- SrRuIrO6 (space group #149): MGGAC (remark: doubtful) magnetization M 0.11 μB per atom
- Zr3MnO (space group #221), -3% [110] uniaxial strain: r2SCAN+SOC magnetization M 0.55 μB per atom
- ScCo4Zn (space group #216), +1.5% [111] uniaxial strain: r2SCAN magnetization M 0.97 μB per atom
- L12 CrPd3 (space group #221): HSEsol (remark: not the ground state) magnetization M 0.84 μB per atom
- Sr2RuZnO6 (space group #87): HSE06 magnetization M 0.20 μB per atom
- BaCoAsO6 (space group #149), cell parameters taken from BaRhAsO6: SOGGA magnetization M 0.22 μB per atom
- CoSi2 (space group #123): r2SCAN magnetization M 0.17 μB per atom
- CuMg2As2O8 (space group #2): r2SCAN magnetization M 0.08 μB per atom